LDA run on V2WSiGe5 in P1 (remark: doubtful: it includes the strain energy of another functional's geometry) finished: enthalpy of mixing ΔH_mix from the C222 end members V2WSi6 and V2WGe6 = 14.49 meV atom⁻¹